DFT results

* Ca2Ni3CuSi2 (P3m1): GGA-PBEsol volume per atom 16.7 Å3/atom
* ScKS2(11-20) surface (No. 166), t_film = 5.7 Å: HSE mean nearest-neighbour distance 2.649 Å, slab thickness between the outermost nuclei 4.632 Å, closest atom–atom distance 2.412 Å
* Zr3O, (11-20) surface slab, around 11 Å in thickness: HSE calculated VBM–CBM gap 0.00 eV
* V2S (No. 129), free-standing 2D crystal, 3L: r2SCAN+D3(BJ) energy of cleavage 0.94 J/m^2
* Ga2Co2Ir2FeMn (No. 115): LDA D(E) averaged from about 0.4 eV below to about 0.4 eV above EF 0.627 states/eV per atom, spin polarisation near the Fermi level 3.24 %, highest spin magnetic moment among all atomic sites 2.976 μ_B
* RuO3 (P6322): HSE calculated VBM–CBM gap 0.00 eV
* Ga2TiZr2(1 0 0) surface (No. 127), t_film = 3.5 Å: GGA-PBEsol D(E) averaged from about 0.2 eV below to about 0.2 eV above EF 1.569 states/eV per atom, spin polarisation near the Fermi level 6.68 %, highest spin magnetic moment among all atomic sites 0.628 μ_B
* Mg8La (I4/mmm), (110) surface, 20.3 Å film: r²SCAN calculated VBM–CBM gap 0.00 eV
* Nb4O5 (No. 137), Bi_Nb center, 1 out of 16: AM05 (remark: doubtful: it includes the strain energy of another functional's geometry) substitution energy E_sub 4.77 eV
* Ga7P3As3Sb (No. 8), neutral Sb_As center (site 3 of 3), supercell size: 42 atoms, reference: pure elements: HSE (remark: doubtful: it includes the strain energy of another functional's geometry) formation energy 0.77 eV
* Pt5Rh (No. 65): HSE (remark: doubtful: it includes the strain energy of another functional's geometry) E_form 0.00 eV atom⁻¹
* β-KP2BiSe6, neutral Se_Bi center, 40 atoms per supercell: GGA-PBEsol (remark: doubtful) cell spin magnetic moment 0.271 μ_B, highest spin magnetic moment among all atomic sites 0.064 μ_B